First-principles data

Within DFT-PBEsol, a rutile TiO2 supercell (8 formula units) with 3 Si substituting for Ti (one quasi-random cell, stress-free, space group P-1, the ideal rutile cell's axes a ≤ b) (remark: the same calculation in PBEsol on the r2SCAN+rVV10 structure missed its lab check; functionals give different space groups) is found to have an ε∞ along a of 5.65, an ion-clamped dielectric constant along b of 5.62 and an ε∞ along c of 6.65. Within transition-state theory on r2SCAN+rVV10, the reaction O-H* + Ru(EtCp)2 → O-Ru(EtCp)* + EtCpH (Ru(EtCp)2 = bis(ethylcyclopentadienyl)ruthenium) on amorphous Al2O3 surface with an OH density of 7.2 nm⁻² (A = 1.11 nm², P = 10 Pa) (remark: this method missed its lab check on sticking probabilities; one patch of a glass that a learned potential made; the slab has a lower form) is found to have a log kb (base 10, backward reaction, s⁻¹) at 250 °C of 8.6 and a log10 γ (γ = reaction probability per collision) at 250 °C of -15.4. Within r2SCAN+rVV10, polar orthorhombic (Pca21) Hf0.5Zr0.5O2 with Al on 6.25% of the cation sites and compensating vacancies on 1.56% of the O sites ((001) film at +2% biaxial strain, one quasi-random Hf15Zr15Al2O63 cell) is found to have an average AIM (Bader) charge of Al of 2.59 e, an average AIM (Bader) charge of Hf of 2.73 e, an average AIM (Bader) charge of Zr of 2.69 e and an average AIM (Bader) charge of O of -1.37 e. Within HISS, interstitial Ir in wurtzite GaN (P63mc) (net spin 0 μB at charge +3 and 1 μB at charge +2, in a metastable form at charge +2) (remark: one charge is never the lowest (negative U); such values missed their lab check) is found to have a vertical optical emission energy, conduction band to defect, charge +3 before capture of 0.93 eV, a Franck-Condon photoionization energy for electron release from charge +2 of 3.24 eV, a vertical PL energy, valence band hole captured by the defect at q = +2 of 0.82 eV and a Franck-Condon photoionization energy for hole release from charge +3 of 3.13 eV.